According to TPSS, A7 Sb (remark: doubtful) has a N(E) within ~0.4 eV of E_F of 0.172 states/eV per atom.

According to PBE+D3, a neutral vacant lead site (Va_Pb) (site 2 of 2) in Ca₃La₃Pb₂ (R3̄m, #166) (32-atom cell) has a N(E) within ~0.4 eV of E_F of 0.933 states/eV per atom.

According to DFT (LDA), a cadmium atom occupying an indium lattice site (Cd_In) in ordered In₀.₅Al₀.₅P₀.₅Sb₀.₅ (P3m1, #156) (1 in 9) has a N(E) within ~0.4 eV of E_F of 0.132 states/eV per atom.

At the DFT-PBE level, a germanium atom occupying an aluminum lattice site (Ge_Al) in MnInAl (Fmmm, #69) (25% Ge) shows a N(E) within ~0.4 eV of E_F of 0.583 states/eV per atom, a spin polarization around the Fermi energy of -12.21 %, a net spin magnetization integrated over the cell of 7.693 Bohr magnetons and a maximum spin magnetic moment on a single atom of 2.270 Bohr magnetons.